Relaxed structures from a DFT study of interstitial Si near the interface of SiO2 on Si3N4

They can include metastable forms and reference structures, such as a clean host or a free molecule. Learned potentials proposed many of the starting structures, and made any amorphous part.

A periodic cell (H22N162O150Si195, charge +1, net moment 1 μB), relaxed in HSE06:
529
Lattice="11.3 11.3 0 -11.3 11.3 0 0.0291 0.0511 25.4063" pbc="T T T"
O -5.008 10.137 0.142
O 6.292 10.134 0.123
Si 6.853 8.612 0.229
N 1.777 6.442 0.349
Si -4.447 8.617 0.256
Si -8.089 9.735 0.312
Si 3.201 9.711 0.291
O 10.473 10.577 0.34
N 1.79 17.778 0.348
O -2.294 5.886 0.368
O -0.805 10.581 0.35
O -2.268 17.164 0.356
N -0.586 19.166 0.433
N -0.591 7.861 0.463
Si -1.662 2.249 0.714
Si -1.666 13.546 0.702
O 4.996 5.903 0.785
N -7.119 8.369 0.821
N 4.182 8.352 0.796
O 4.976 17.215 0.807
N 1.669 9.248 0.878
O -0.218 14.247 0.95
N 1.669 20.576 0.878
O -0.209 2.942 0.961
Si 1.156 2.012 1.098
N -7.522 11.147 1.097
N 3.768 11.131 1.068
Si 1.153 13.327 1.065
Si -5.168 16.086 1.079
Si 6.117 16.1 1.094
N -2.998 3.095 1.301
Si -5.792 10.908 1.29
Si 5.503 10.905 1.267
N -3.001 14.39 1.294
Si 3.477 15.135 1.326
Si 3.483 3.824 1.352
Si -1.3 6.605 1.422
Si -1.286 17.908 1.404
N -5.027 12.331 1.634
N 6.265 12.331 1.614
O -8.746 13.841 1.719
O 2.554 13.847 1.683
N -6.205 14.807 1.737
N 5.085 14.81 1.724
N -4.688 7.956 1.837
N 6.619 7.956 1.816
N -2.031 12.174 1.843
N 9.263 12.173 1.849
Si -0.676 11.13 1.903
Si 10.613 11.123 1.898
N -0.101 5.506 2.019
Si 1.521 6.125 1.978
N -0.089 16.812 2.007
Si 1.528 17.44 1.97
Si -3.521 12.895 2.086
Si 7.771 12.894 2.079
N 0.671 0.875 2.244
N 0.682 12.185 2.221
N 2.717 16.268 2.336
N 2.719 4.965 2.353
N -4.196 5.281 2.439
Si -6.278 8.418 2.381
Si 5.025 8.41 2.36
N -4.184 16.582 2.422
Si 1.303 9.188 2.576
Si 1.304 20.502 2.576
Si -5.774 13.453 2.735
Si 5.515 13.451 2.715
Si -3.27 3.891 2.808
N -6.097 10.056 2.807
N 5.196 10.05 2.782
Si -3.261 15.194 2.8
N -2.158 7.108 2.902
H -1.026 9.055 2.945
N -0.314 9.772 2.871
Si -7.542 11.024 2.892
Si 3.75 11.015 2.868
Si -3.906 18.223 2.941
N -2.151 18.41 2.884
H -1.025 20.341 2.931
N -0.32 21.067 2.865
Si -3.911 6.922 2.958
N 1.476 7.541 3.081
N 1.478 18.851 3.071
N -4.217 13.848 3.419
N 7.068 13.841 3.412
Si -0.325 4.622 3.471
H 3.621 6.883 3.466
N -8.917 10.189 3.518
N 2.382 10.183 3.509
Si -0.317 15.924 3.458
H 3.627 18.179 3.482
N -6.985 12.566 3.647
N 4.302 12.561 3.62
N -1.817 3.856 3.747
N -6.905 7.495 3.698
N 4.4 7.485 3.68
N 0.877 14.729 3.744
N -1.807 15.152 3.735
Si 0.706 1.7 3.844
N 0.871 3.431 3.758
Si 0.712 12.999 3.828
Si 2.381 15.542 3.843
Si 2.376 4.241 3.861
H -1.571 1.898 4.105
H -1.565 13.185 4.102
N -0.832 12.587 4.447
N -0.839 1.302 4.457
Si -1.648 6.728 4.535
Si -1.643 18.028 4.52
N -4.475 7.389 4.58
N 6.824 7.385 4.565
N -0.137 17.307 4.64
N 2.409 5.668 4.744
N -0.142 6.008 4.652
Si 1.344 6.923 4.729
N 2.414 16.971 4.721
Si 1.347 18.227 4.713
N 1.963 12.445 4.901
N -9.335 12.452 4.909
N 3.433 3.531 5.003
N 3.434 14.829 4.989
N -2.864 5.568 5.118
Si 5.244 7.209 5.146
Si -9.404 10.73 5.1
Si 1.897 10.721 5.094
Si -7.77 13.168 5.112
Si 3.528 13.163 5.09
N -2.861 16.867 5.099
Si -6.055 7.217 5.158
H -3.88 13.761 5.202
H 7.424 13.766 5.196
Si -2.276 15.331 5.446
Si -2.272 4.034 5.461
N 0.331 10.42 5.678
N 0.328 21.735 5.675
N -2.038 7.794 5.845
Si -1.013 11.616 5.779
Si 10.283 11.629 5.783
N -2.036 19.095 5.829
Si -3.515 6.862 5.92
Si 3.314 16.299 5.946
Si -3.512 18.16 5.904
Si 3.315 4.995 5.965
N 4.873 5.672 6.017
N -3.237 14.02 5.96
N 8.066 14.02 5.956
N 4.87 16.978 6.015
N 1.868 7.705 6.216
N -8.221 10.163 6.242
N 3.077 10.151 6.239
N 1.867 19.015 6.191
N -2.374 10.696 6.284
N 8.923 10.7 6.269
H -0.456 5.026 6.356
H -5.739 10.681 6.437
H 5.567 10.665 6.43
H -0.463 16.318 6.351
N -6.227 8.29 6.549
N 5.071 8.279 6.543
N -1.133 15.614 6.639
N -1.124 4.325 6.653
N -7.115 12.848 6.693
N 4.193 12.834 6.664
Si -7.938 8.542 6.778
Si 3.365 8.532 6.79
Si -2.005 9.097 6.893
Si -2 20.4 6.876
Si -7.012 11.147 6.979
Si 4.292 11.136 6.961
N -0.567 0.874 7.321
N -0.565 12.159 7.317
N 2.301 5.186 7.386
N -4.296 6.573 7.396
Si 0.36 10.651 7.379
N 2.285 16.494 7.353
Si -5.499 16.584 7.426
Si 5.795 16.59 7.425
N -4.287 17.864 7.383
Si 0.361 21.966 7.377
Si -3.828 13.801 7.549
Si 7.475 13.808 7.544
N 6.068 14.862 7.639
Si 1.851 6.807 7.745
N 7.704 9.175 7.73
Si 7.988 10.91 7.742
N -5.229 14.857 7.654
Si 1.837 18.118 7.721
Si 6.342 8.143 7.829
Si -4.964 8.156 7.843
N -3.592 9.18 7.754
Si -3.305 10.914 7.763
N -4.494 12.184 7.925
N 6.804 12.187 7.911
N -0.538 20.609 7.937
N -0.537 9.299 7.956
N -9.659 11.539 8.135
N 1.635 11.525 8.145
Si -6.614 13.863 8.092
Si 4.685 13.858 8.053
Si -1.037 3.822 8.242
N 0.583 14.474 8.247
Si -1.049 15.109 8.226
N 0.597 3.185 8.271
N 3.182 7.715 8.33
N 3.169 19.02 8.307
Si 0.541 1.521 8.405
Si 0.537 12.815 8.395
N -2.365 2.745 8.496
N -2.371 14.031 8.51
Si 1.971 4.081 8.64
Si 1.955 15.381 8.592
N -7.074 10.868 8.709
N 4.224 10.86 8.695
N 4.92 5.559 8.849
N 3.259 14.392 8.832
N 4.906 16.867 8.841
N -8.019 14.409 8.893
N 0.59 18.286 8.92
N 0.608 6.969 8.951
N -2.41 11.2 9.207
N 8.889 11.187 9.178
Si -5.624 11.693 9.242
Si 5.675 11.689 9.224
Si 0.247 8.617 9.296
Si 0.247 19.938 9.282
Si 4.318 7.033 9.436
Si -6.994 7.052 9.411
N 5.652 8.15 9.448
Si -8.699 11.002 9.427
Si 2.61 10.989 9.422
N -5.669 8.176 9.454
N -1.065 4.883 9.593
Si -1.877 12.794 9.595
Si 9.421 12.785 9.559
N -1.082 16.179 9.56
H -6.009 16.297 9.605
H 5.289 16.326 9.607
N -6.191 13.181 9.717
N 5.098 13.179 9.683
N 1.697 20.881 9.848
N 1.701 9.577 9.873
N -0.203 1.297 9.964
N -0.192 12.61 9.97
H -1.918 4.864 10.131
N 1.692 16.15 10.119
H -1.957 16.223 10.059
N 1.721 4.841 10.179
Si 0.265 5.756 10.206
Si 0.237 17.073 10.16
N -4.807 10.684 10.311
N 6.488 10.672 10.287
Si -7.722 13.617 10.423
Si 3.574 13.635 10.368
Si -3.221 11.214 10.701
Si 8.071 11.22 10.667
N -8.885 12.323 10.666
N 2.428 12.322 10.671
Si 5.941 9.139 10.813
Si -5.402 9.166 10.833
N -0.387 8.702 10.893
N -0.397 20.034 10.872
N 3.866 6.51 11.031
N -2.798 12.906 11.024
N 8.447 12.92 10.952
N 3.845 17.84 10.992
H -2.514 18.398 10.988
H -2.486 7.05 11.069
Si 0.693 12.206 11.344
Si 2.909 16.378 11.285
Si 0.659 0.905 11.366
Si 2.941 5.035 11.362
Si 1.171 20.564 11.442
Si 1.171 9.234 11.454
N 3.7 14.849 11.626
N -7.622 14.788 11.735
Si -1.343 18.887 11.726
N -0.097 6.288 11.841
Si -1.309 7.557 11.784
N -0.153 17.602 11.786
O -4.219 8.771 11.915
O 7.131 8.793 11.902
N 4.564 9.132 11.889
N -6.801 9.206 11.891
N 8.757 10.825 12.223
Si 3.793 7.644 12.316
Si -7.528 7.678 12.274
N -10.347 10.72 12.263
N 0.912 10.709 12.273
N -2.55 10.777 12.254
N 2.07 8.097 12.443
N 2.046 19.372 12.374
Si -2.162 12.481 12.532
Si 9.095 12.545 12.467
N -0.5 1.659 12.589
N -0.419 12.919 12.636
O 2.18 16.773 12.693
O 2.26 5.471 12.791
O 5.771 16.095 12.754
Si 1.178 6.666 12.932
Si 1.128 17.985 12.867
Si -3.822 9.946 13.009
Si 7.52 9.981 12.989
N -5.166 11.08 13.045
N 6.144 11.101 13.006
O -5.705 16.055 12.978
Si 4.626 14.971 13.102
N -1.648 8.189 13.342
Si 4.729 10.194 13.26
Si -6.651 10.257 13.3
Si -6.766 14.833 13.285
N -1.702 19.484 13.295
O 3.33 10.992 13.378
H -1.119 9.038 13.508
O -8.007 11.122 13.51
H -1.106 20.274 13.519
O 8.02 13.032 13.619
O -5.845 13.561 13.624
O 5.356 13.614 13.598
N -6.603 7.06 13.674
Si 1.78 10.716 13.695
O -3.2 12.951 13.717
Si -5.229 5.993 13.81
N 4.639 7.071 13.78
Si -9.578 10.776 13.777
O -3.79 6.777 13.872
Si 6.503 12.515 13.914
O -3.87 18.083 13.908
Si -4.746 12.456 13.98
Si -5.308 17.282 13.951
Si 0.115 1.92 14.141
Si 0.26 13.329 14.111
O 1.081 14.7 14.215
O 1.139 3.153 14.273
O 3.633 15.478 14.323
O 0.802 18.237 14.446
O 0.832 6.973 14.494
Si -2.845 7.946 14.544
O 1.502 12.185 14.49
Si -2.879 19.251 14.515
O 3.59 3.713 14.636
N 7.629 9.485 14.643
O -10.323 11.926 14.586
N -3.682 9.446 14.658
O 1.49 20.771 14.673
O 1.381 9.613 14.793
N -6.408 9.533 14.866
N 4.921 9.573 14.869
O -1.069 2.105 15.206
Si -6.758 7.902 15.178
Si 4.516 7.97 15.249
Si 2.299 15.197 15.202
O 6.193 16.43 15.189
O -0.808 13.085 15.256
O 6.405 11.889 15.429
O -5.132 16.505 15.371
Si 1.531 19.343 15.408
Si 2.239 3.299 15.469
Si 1.479 8.109 15.458
O -4.863 11.819 15.485
Si -4.984 10.176 15.62
Si 6.344 10.245 15.6
O 3.055 18.93 15.717
O 3.016 7.813 15.796
Si 2.766 12.319 15.828
O -2.177 19.01 15.948
O -2.196 7.703 16.003
O 2.75 13.906 16.068
O -5.676 7.336 16.27
O -8.887 13.174 16.276
O 1.612 16.199 16.299
O 5.551 7.422 16.386
O 1.567 4.378 16.532
Si -5.005 5.885 16.609
Si -1.049 1.937 16.807
Si -5.035 17.302 16.769
O -0.804 5.735 16.894
O 0.752 8.14 16.883
Si -0.849 13.165 16.868
O -0.95 16.939 16.871
O 0.849 19.499 16.857
O -3.52 5.961 17.243
O -5.13 9.9 17.219
O 6.208 10.001 17.204
O 8.766 12.811 17.205
O -2.401 13.087 17.193
O 0.089 0.895 17.254
Si -2.061 6.678 17.253
O -0.129 14.515 17.307
Si 0.318 16.055 17.329
Si -2.048 18.062 17.251
Si -9.606 12.156 17.376
O -3.552 17.464 17.391
O -0.668 3.301 17.544
Si 0.229 4.627 17.466
O -9.319 10.535 17.47
O 0.028 11.959 17.506
O 5.415 16.32 17.61
Si 1.612 11.717 17.738
O -5.866 16.439 17.809
O 1.953 10.192 18.076
Si 1.224 20.517 18.082
Si 1.079 8.861 18.297
O -6.662 14.106 18.411
O 4.658 14.05 18.4
Si -3.29 13.111 18.531
Si -5.43 10.765 18.564
Si 5.862 10.75 18.603
O -4.359 11.945 18.558
Si 7.973 13.08 18.575
O -4.054 14.533 18.588
O 7.256 14.53 18.561
O -1.613 18.775 18.648
O -1.828 7.313 18.743
O 4.395 11.431 18.725
O -6.87 11.482 18.655
O 6.838 11.992 18.746
O -9.043 12.807 18.749
Si 5.78 15.187 18.688
O -0.204 20.958 18.712
O -0.342 9.4 18.82
O 2.259 12.771 18.779
Si -5.521 15.194 18.766
O 0.618 16.412 18.859
O 0.579 5.029 18.982
Si -7.476 12.904 19.127
Si 3.838 12.892 19.165
O 2.092 19.674 19.184
O 1.892 7.898 19.284
Si -1.31 20.111 19.54
Si -1.493 8.633 19.642
O -2.25 12.785 19.712
O -2.847 9.471 19.796
O 8.561 9.521 19.762
O 9.018 12.819 19.766
O 6.037 9.784 19.891
O -5.319 9.888 19.928
O 5.737 15.966 20.091
O -5.532 15.834 20.236
O 3.839 17.87 20.206
O 3.802 6.369 20.328
Si 0.755 16.249 20.467
Si 2.502 18.761 20.479
Si 0.712 4.787 20.576
Si 2.447 7.202 20.637
O 1.835 3.638 20.743
O -7.369 13.275 20.694
O 3.928 13.355 20.7
O 1.866 15.089 20.678
Si 7.36 9.77 20.836
Si -4.007 9.831 20.877
O 1.321 17.713 20.916
O -0.686 20.016 21.046
O -0.865 8.585 21.149
Si 4.846 16.909 21.053
Si 4.847 5.46 21.179
O 1.294 6.189 21.17
Si -2.338 12.246 21.237
O -0.63 15.797 21.241
O -0.695 4.362 21.299
Si 8.933 12.231 21.272
O 7.645 11.243 21.492
O -3.666 11.318 21.477
Si -8.172 14.387 21.546
Si 3.142 14.524 21.5
O -1.1 11.261 21.563
O 10.222 11.316 21.587
O 2.83 8.324 21.745
O 2.863 19.747 21.72
O 4.022 15.814 21.921
O 4.013 4.359 22.029
O -5.502 6.502 21.977
O 7.228 8.623 21.967
O -4.114 8.717 22.041
O -2.31 13.655 22.034
O 5.787 6.41 22.052
Si -0.531 9.859 22.138
O 8.907 13.599 22.137
Si -0.464 21.228 22.135
O 1.064 10.141 22.285
Si -1.246 14.823 22.435
O 1.109 21.551 22.364
Si -1.304 3.444 22.522
O -8.682 13.62 22.843
O 2.663 13.769 22.816
Si 6.8 7.344 22.885
Si -4.513 7.382 22.894
Si 2.139 9.133 22.956
Si -9.119 9.202 22.967
O 0.001 13.973 22.984
O -0.053 2.603 23.079
O -3.222 6.477 23.29
O -3.196 17.772 23.292
O -1.2 9.461 23.54
O -1.174 20.749 23.499
Si 1.391 2.857 23.717
O -2.008 4.293 23.707
Si 1.41 14.245 23.685
O -1.972 15.608 23.654
O 1.446 15.923 23.741
O 1.453 4.534 23.768
O 1.221 8.107 23.807
O 1.269 19.445 23.797
O 3.651 6.501 24.012
O 3.164 9.792 24.04
O 3.67 17.838 24.013
O -8.088 9.825 24.064
Si -2.983 5.351 24.448
N -5.202 7.767 24.411
N 6.094 7.764 24.385
Si -2.955 16.635 24.433
Si 2.52 5.455 24.594
Si 2.528 16.806 24.586
H -1.754 13.113 24.736
H 9.541 13.105 24.755
O 1.501 13.192 24.911
O 1.508 1.827 24.959
O -4.395 4.766 25.033
O -4.37 16.049 25.018
Si 4.689 7.139 25.128
Si -1.355 9.261 25.128
Si -1.355 20.56 25.09
O 3.35 4.207 25.209
Si -6.612 7.159 25.151
O 3.334 15.532 25.185
O 8.427 8.862 25.337
Si 1.058 7.965 25.4
O -2.87 8.874 25.394
Si 1.068 19.297 25.388
